First-principles data

Q: What does HSE06 + spin-orbit coupling give for Si0.875Sn0.125/Ge on Si0.25Ge0.75(001)?
A: The electron barrier from the first layer into the second is 0.443 eV, the hole barrier from the first layer into the second is -0.508 eV, the theoretical first layer's gap is 0.768 eV and the theoretical second layer's gap is 0.704 eV.

Q: What does HSE06 + spin-orbit coupling give for GaAs0.1875P0.8125/Al0.3125Ga0.6875As on GaAs(001)?
A: The electron barrier from the first layer into the second is 0.129 eV, the hole barrier from the first layer into the second is -0.044 eV, the theoretical first layer's gap is 1.633 eV and the theoretical second layer's gap is 1.718 eV.

Q: What does HSE06 + spin-orbit coupling give for the junction between MgS$_{0.3125}$Se$_{0.125}$Te$_{0.5625}$ and In$_{0.4375}$Ga$_{0.5625}$P$_{0.3125}$Sb$_{0.6875}$ on GaSb(110) (remark: this method failed a lab check: barrier for electrons)?
A: The electron barrier from the first layer into the second is -0.887 eV.

Task: estimate the a dielectric-dependent hybrid + spin-orbit coupling result for the junction between β-Al$_{1.25}$Ga$_{0.75}$O$_{3}$ and β-Al$_{0.5}$Ga$_{1.5}$O$_{3}$ on β-Al$_{1.25}$Ga$_{0.75}$O$_{3}$(001).
Answer: electron barrier from the first layer into the second -0.817 eV, theoretical first layer's gap 6.701 eV and theoretical second layer's gap 5.703 eV

Q: What does HSE06 + spin-orbit coupling give for the junction between In$_{0.8125}$Ga$_{0.1875}$As$_{0.0625}$P$_{0.9375}$ and In$_{0.125}$Al$_{0.875}$As on GaP$_{0.5}$Sb$_{0.5}$(001)?
A: The electron barrier from the first layer into the second is 0.369 eV, the hole barrier from the first layer into the second is 0.030 eV, the theoretical first layer's gap is 1.467 eV and the theoretical second layer's gap is 1.866 eV.

Q: What does HSE06 + spin-orbit coupling give for the junction between Al$_{0.4375}$Ga$_{0.5625}$P and AlP$_{0.9375}$Sb$_{0.0625}$ on GaP(001)?
A: The electron barrier from the first layer into the second is -0.376 eV, the hole barrier from the first layer into the second is -0.098 eV, the theoretical first layer's gap is 2.216 eV and the theoretical second layer's gap is 1.742 eV.

Task: estimate the HSE06 + spin-orbit coupling result for the junction between CdTe and Hg$_{0.375}$Cd$_{0.625}$Te on CdTe(001).
Answer: electron barrier from the first layer into the second -0.467 eV, hole barrier from the first layer into the second -0.197 eV, theoretical first layer's gap 1.266 eV and theoretical second layer's gap 0.603 eV

Q: What does HSE06 + spin-orbit coupling give for the junction between Zn$_{0.1875}$Mg$_{0.8125}$Te and CdTe on CdTe(001)?
A: The electron barrier from the first layer into the second is -0.860 eV, the hole barrier from the first layer into the second is -0.487 eV, the theoretical first layer's gap is 2.613 eV and the theoretical second layer's gap is 1.266 eV.

Q: What does HSE06 + spin-orbit coupling give for the junction between In$_{0.75}$Al$_{0.25}$P and In$_{0.8125}$Al$_{0.1875}$As on InP(001)?
A: The electron barrier from the first layer into the second is -0.531 eV, the hole barrier from the first layer into the second is -0.477 eV, the theoretical first layer's gap is 1.759 eV and the theoretical second layer's gap is 0.751 eV.

Task: estimate the HSE06 + spin-orbit coupling result for InAs/In0.0625Al0.9375As on InP(001).
Answer: electron barrier from the first layer into the second 0.847 eV, hole barrier from the first layer into the second 0.494 eV, theoretical first layer's gap 0.319 eV and theoretical second layer's gap 1.660 eV

Task: estimate the HSE06 + spin-orbit coupling result for the junction between MgTe and Hg$_{0.3125}$Zn$_{0.25}$Mg$_{0.4375}$Te on CdTe(001).
Answer: electron barrier from the first layer into the second -0.963 eV, hole barrier from the first layer into the second -0.634 eV, theoretical first layer's gap 2.935 eV and theoretical second layer's gap 1.337 eV

Task: estimate the HSE06 + spin-orbit coupling result for the junction between In$_{0.5625}$Ga$_{0.4375}$As and GaAs$_{0.5}$Sb$_{0.5}$ on In$_{0.6875}$Al$_{0.3125}$As(001).
Answer: electron barrier from the first layer into the second 0.454 eV, hole barrier from the first layer into the second -0.339 eV, theoretical first layer's gap 0.489 eV and theoretical second layer's gap 0.605 eV

Experimentally, the interface of GaSb with AlSb has a conduction band offset of 0.49 eV (AlSb's edge is the higher) and a valence band offset of 0.4 eV (GaSb's edge is the higher, 300 K).
Q: What does HSE06 + spin-orbit coupling give for the junction between AlSb and GaSb on AlSb(001)?
A: The electron barrier from the first layer into the second is -0.569 eV, the hole barrier from the first layer into the second is -0.508 eV, the theoretical first layer's gap is 1.543 eV and the theoretical second layer's gap is 0.466 eV.

Q: What does a dielectric-dependent hybrid + spin-orbit coupling give for the junction between β-AlGaO$_{3}$ and β-Al$_{1.25}$Ga$_{0.75}$O$_{3}$ on β-Al$_{0.25}$Ga$_{1.75}$O$_{3}$(−201)?
A: The electron barrier from the first layer into the second is 0.190 eV, the theoretical first layer's gap is 6.143 eV and the theoretical second layer's gap is 6.442 eV.

Task: estimate the HSE06 + spin-orbit coupling result for the junction between In$_{0.125}$Ga$_{0.875}$As$_{0.625}$P$_{0.375}$ and In$_{0.3125}$Al$_{0.6875}$P on In$_{0.3125}$Al$_{0.6875}$P(001).
Answer: electron barrier from the first layer into the second -0.116 eV, hole barrier from the first layer into the second 0.728 eV, theoretical first layer's gap 1.574 eV and theoretical second layer's gap 2.186 eV

Q: What does HSE06 + spin-orbit coupling give for GaAs0.125P0.875/Al0.9375Ga0.0625As0.0625P0.9375 on GaAs0.125P0.875(001)?
A: The electron barrier from the first layer into the second is -0.563 eV, the hole barrier from the first layer into the second is 0.604 eV, the theoretical first layer's gap is 2.149 eV and the theoretical second layer's gap is 2.190 eV.

Q: What does HSE06 + spin-orbit coupling give for the junction between Al$_{0.1875}$Ga$_{0.8125}$N and Al$_{0.0625}$Ga$_{0.9375}$N on ZnO(0001)?
A: The electron barrier from the first layer into the second is -0.131 eV, the theoretical first layer's gap is 3.342 eV and the theoretical second layer's gap is 3.141 eV.

Task: estimate the HSE06 + spin-orbit coupling result for the junction between CdS and Hg$_{0.6875}$Mg$_{0.3125}$S on InP(001).
Answer: electron barrier from the first layer into the second -0.469 eV, hole barrier from the first layer into the second -0.324 eV, theoretical first layer's gap 2.092 eV and theoretical second layer's gap 1.300 eV

Task: estimate the HSE06 + spin-orbit coupling result for the junction between Zn$_{0.375}$Cd$_{0.625}$Se and MgSe$_{0.9375}$Te$_{0.0625}$ on InP(001).
Answer: electron barrier from the first layer into the second 1.032 eV, hole barrier from the first layer into the second 0.533 eV, theoretical first layer's gap 1.618 eV and theoretical second layer's gap 3.183 eV

Task: estimate the HSE06 + spin-orbit coupling result for the junction between MgTe and CdSe$_{0.125}$Te$_{0.875}$ on MgTe(001).
Answer: electron barrier from the first layer into the second -1.184 eV, hole barrier from the first layer into the second -0.650 eV, theoretical first layer's gap 3.003 eV and theoretical second layer's gap 1.168 eV

Q: What does HSE06 + spin-orbit coupling give for the junction between Hg$_{0.3125}$Mg$_{0.6875}$S and Ge on GaAs(110) (remark: this method failed a lab check: barrier for electrons)?
A: The electron barrier from the first layer into the second is 0.227 eV.

Q: What does HSE06 + spin-orbit coupling give for GaAs0.375Sb0.625/In0.4375Al0.5625As on GaAs0.375Sb0.625(001)?
A: The electron barrier from the first layer into the second is 0.087 eV, the hole barrier from the first layer into the second is 0.724 eV, the theoretical first layer's gap is 0.616 eV and the theoretical second layer's gap is 1.427 eV.

Task: estimate the HSE06 + spin-orbit coupling result for the junction between In$_{0.1875}$Ga$_{0.8125}$P and In$_{0.4375}$Ga$_{0.5625}$P on AlP$_{0.8125}$Sb$_{0.1875}$(001).
Answer: electron barrier from the first layer into the second -0.014 eV, hole barrier from the first layer into the second 0.027 eV, theoretical first layer's gap 2.007 eV and theoretical second layer's gap 2.020 eV

Q: What does HSE06 + spin-orbit coupling give for the junction between In$_{0.5}$Al$_{0.1875}$Ga$_{0.3125}$As and Al$_{0.125}$Ga$_{0.875}$As$_{0.6875}$Sb$_{0.3125}$ on In$_{0.5}$Ga$_{0.5}$As(001)?
A: The electron barrier from the first layer into the second is 0.246 eV, the hole barrier from the first layer into the second is -0.378 eV, the theoretical first layer's gap is 0.957 eV and the theoretical second layer's gap is 0.825 eV.